compound; system; method; remark; highest filled level relative to the polar Pca21 phase's (aligned at the anions) [eV]; lowest empty level relative to the polar Pca21 phase's (aligned at the anions) [eV]
Si-substituted ZrO2 with the tetragonal P42/nmc structure and an Si cation fraction of 3.12%; cell and ions relaxed to zero stress, single Zr31SiO64 SQS cell; HSE06 on r2SCAN+rVV10 geometries; not checked against measurements; -0.12; 0.08
tetragonal P42/nmc Hf0.5Zr0.5O2 with Y and Ta substituting 6.25% and 6.25% of the cations, respectively; cell and ions relaxed to zero stress, single Hf14Zr14Y2Ta2O64 SQS cell; HSE06 on r2SCAN+rVV10 geometries; not checked against measurements; -0.16; 0.04
Ge-substituted ZrO2 in the antipolar orthorhombic Pbca structure (6.25% of cation sites) with uncompensated vacancies on 3.12% of the O sublattice; cell and ions relaxed to zero stress, single Zr30Ge2O62 SQS cell; HSE06 on r2SCAN+rVV10 geometries; not checked against measurements; -0.03; -0.02
O-deficient, N-doped monoclinic Hf0.5Zr0.5O2 (P21/c), 6.25% of anion sites holding N and 3.12% of O sites empty for charge neutrality; cell and ions relaxed to zero stress, single Hf16Zr16O58N4 SQS cell; HSE06 on r2SCAN+rVV10 geometries; not checked against measurements; 0.04; -0.23
antipolar Hf0.5Zr0.5O2 (orthorhombic, Pbca, No. 61) with cation-site occupancies of 6.25% Al and 6.25% Ga and a compensating O-site vacancy fraction of 3.12%; cell and ions relaxed to zero stress, single Hf14Zr14Al2Ga2O62 SQS cell; HSE06 on r2SCAN+rVV10 geometries; "not checked against measurements; the polar phase is strongly distorted"; 0.00; -0.03
vacancy-compensated In-doped HfO2 (monoclinic, P21/c) with 18.8% In on cation sites and 4.69% vacancies on O sites; cell and ions relaxed to zero stress, single Hf26In6O61 SQS cell; HSE06 on r2SCAN+rVV10 geometries; not checked against measurements; -0.11; 0.46
antipolar ZrO2 (orthorhombic, Pbca, No. 61) with cation-site occupancies of 6.25% Al and 6.25% Y and a compensating O-site vacancy fraction of 3.12%; cell and ions relaxed to zero stress, single Zr28Al2Y2O62 SQS cell; HSE06 on r2SCAN+rVV10 geometries; "not checked against measurements; a more distorted form of the stress-free polar phase is lower"; -0.08; 0.34
tetragonal P42/nmc Hf0.5Zr0.5O2 with La and Nb substituting 12.5% and 12.5% of the cations, respectively; cell and ions relaxed to zero stress, single Hf12Zr12La4Nb4O64 SQS cell; HSE06 on r2SCAN+rVV10 geometries; not checked against measurements; -0.08; 0.17